r2SCAN gives substitutional Ag on the W site in amorphous WN (mean across local environments, one per site) (remark: not checked against measurements; a learned potential made the glass; only 2 sites gave a value; sites were chosen for an easy hop of the host's atom) an E_bind to an adjacent W vacancy (> 0 for attraction) of 0.14 eV.

r2SCAN gives substitutional Zr on the W site in amorphous WSi2 (mean across local environments, one per site) (remark: not checked against measurements; a learned potential made the glass; only 2 sites gave a value; sites were chosen for an easy hop of the host's atom) an E_bind to an adjacent W vacancy (> 0 for attraction) of -0.08 eV.

r2SCAN gives Pd on W's site in amorphous Ta40W35Si25 (mean over sites) (remark: not checked against measurements; a learned potential made the glass; only 1 site gave a value; sites were chosen for an easy hop of the host's atom) an E_bind to an adjacent W vacancy (> 0 for attraction) of 0.27 eV, a jump barrier into an adjacent tungsten vacancy of 2.21 eV and an excess activation energy of vacancy-mediated hopping over W's own (hop barrier difference less vacancy binding) of -0.83 eV.

r2SCAN predicts that substitutional Be on the W site in amorphous W2C (mean across local environments, one per site) (remark: not checked against measurements; a learned potential made the glass; some hops differ from the host atom's; sites were chosen for an easy hop of the host's atom) has an E_bind to an adjacent W vacancy (> 0 for attraction) of -0.21 eV and an excess activation energy of vacancy-mediated hopping over W's own (hop barrier difference less vacancy binding) of -0.26 eV.

r2SCAN gives substitutional Zn on the W site in amorphous WSi2 (mean across local environments, one per site) (remark: not checked against measurements; a learned potential made the glass; some hops differ from the host atom's; only 2 sites gave a value; sites were chosen for an easy hop of the host's atom) an E_bind to an adjacent W vacancy (> 0 for attraction) of 0.31 eV and an excess activation energy of vacancy-mediated hopping over W's own (hop barrier difference less vacancy binding) of -1.50 eV.

r2SCAN gives substitutional Sb on the W site in amorphous W2N (mean across local environments, one per site) (remark: not checked against measurements; a learned potential made the glass; only 2 sites gave a value; sites were chosen for an easy hop of the host's atom) an E_bind to an adjacent W vacancy (> 0 for attraction) of 0.52 eV.

r2SCAN predicts that Re on W's site in amorphous Ni55W45 (mean over sites) (remark: not checked against measurements; a learned potential made the glass; only 1 site gave a value; sites were chosen for an easy hop of the host's atom) has an E_bind to an adjacent W vacancy (> 0 for attraction) of -0.02 eV and a jump barrier into an adjacent tungsten vacancy of 1.07 eV.